Calculations on Mg3HgTeSe3 [R3m] with PET-OMat-S (machine-learned potential) yield a B_0 of 41 GPa. With HSE, we obtain for CuCdHgAlS4 [I-4, tetragonal] (remark: doubtful: the differences between the cells may be largely numerical noise or rounding) a B_0 of 54 GPa. Calculations on YRhBi2 [C2/m, monoclinic] with PET-OMat-S (machine-learned potential) yield a B_0 of 56 GPa. Calculations on In2Ga2BNP4 [Cm] with PET-MAD-S 1.6 (machine-learned potential) yield a B_0 of 90 GPa. Calculations on Cu15In4 [P4/mmm] with GGA-PBEsol yield a B_0 of 131 GPa. With GGA-PBEsol, we obtain for ZrMo3C2N2 [C2/m, monoclinic] a B_0 of 320 GPa. Calculations on KCrOsO6 [P312] with MACE-MPA-0 (machine-learned potential) (remark: not the ground state) yield a B_0 of 46 GPa. With r²SCAN, we obtain for CsHO [Cmc21, orthorhombic] a B_0 of 22 GPa.